First-principles data

[r2SCAN+rVV10 with HSE06 band edges] tetragonal Ba2ZrO4 (001)/cubic lead telluride (100) stack: VBM of the film relative to the substrate = -1.54 eV, CBM of the film relative to the substrate = 2.69 eV
[r2SCAN+rVV10 with HSE06 band edges] orthorhombic calcium zirconate (010)/cubic cesium lead chloride (100) stack: VBM of the film relative to the substrate = -2.61 eV, CBM of the film relative to the substrate = 1.47 eV
[r2SCAN+rVV10 with HSE06 band edges] η′-Cu6Sn5 (100)/cubic hafnium oxide (110) (remark: this method failed a lab check: a barrier's change between two metals on one substrate): n-type SBH = 2.26 eV, p-type SBH = 3.17 eV
[r2SCAN+rVV10] tetragonal tungsten trioxide (001)/tetragonal strontium tungstate (001) interface: ideal work of separation = 0.834 J m⁻², smallest cross-interface atomic separation = 2.08 Å, interface dipole potential step ΔV = 0.479 eV
[r2SCAN+rVV10 with HSE06 band edges] cubic Ca3SnO (110)/tetragonal Ca4Sb2O (001) stack, coincidence cell 2: VBM of the film relative to the substrate = 1.44 eV, CBM of the film relative to the substrate = 0.316 eV
[r2SCAN+rVV10 with HSE06 band edges] spinel zinc rhodium oxide (110)/rhombohedral cesium germanium iodide (11-20) stack: VBM of the film relative to the substrate = -0.856 eV, CBM of the film relative to the substrate = 1.01 eV
[r2SCAN with HSE06 band edges] silicon (110)/palladium monogermanide interface: n-type SBH = 0.554 eV, p-type SBH = 0.565 eV
[r2SCAN+rVV10] gallium selenide monolayer/zinc (0001) interface: work of adhesion W_adh for rigid separation = 0.352 J m⁻², equilibrium interlayer distance deq = 3.32 Å, contact work function = 4.19 eV, vacuum level shift on adding the 2D layer = -0.154 eV
[r2SCAN+rVV10 with HSE06 band edges] Fm-3m Li2S(110) on Cmcm Sr2Ta2O7(010), fit 2: VBM of the film relative to the substrate = 1.91 eV, CBM of the film relative to the substrate = 1.88 eV
[r2SCAN+rVV10] α2-Ti3Al (0001)/tetragonal lanthanum oxyfluoride (001) interface: smallest cross-interface atomic separation = 2.01 Å, interface dipole potential step ΔV = 1.15 eV
[HSE06 + spin-orbit coupling] cadmium selenide/CdSe1−xTex (x = 0.3125) heterojunction (substrate: CdSe0.6875Te0.3125(001)): CBM of the second layer relative to the first layer = 0.136 eV, VBM of the first layer relative to the second layer = -0.288 eV, calculated band gap Eg of the first layer = 1.30 eV, calculated band gap Eg of the second layer = 1.14 eV
[r2SCAN+rVV10] iron (110) on MoN-terminated δ-MoN-type molybdenum mononitride (11−20): ideal work of separation = 3.89 J m⁻², interfacial work of adhesion (bounded above by 2γ of the metal) = 3.89 J m⁻², equilibrium contact angle = 68.2 deg, interlayer distance at the interface = 1.74 Å
[DFT-r2SCAN] orthorhombic ZrLa2O5 in #62: magnetic moment = 0.00 μB per atom
[r2SCAN+rVV10 with HSE06 band edges] cubic barium fluoride (110)/cubic lead sulfide (100) stack, coincidence cell 2: VBM of the film relative to the substrate = -5.09 eV, CBM of the film relative to the substrate = 3.30 eV
[r2SCAN+rVV10] fluorite thorium dioxide (110)/tetragonal copper indium sulfide (101) interface, coincidence cell 2: ideal work of separation = 0.820 J m⁻², smallest cross-interface atomic separation = 2.02 Å, interface dipole potential step ΔV = -1.71 eV
[r2SCAN+rVV10 with HSE06 band edges] tin disulfide monolayer/titanium nitride (100) interface (remark: this method failed a lab check: a barrier's change between two contacts, against spectra): n-type SBH = 0.133 eV, p-type SBH = 2.33 eV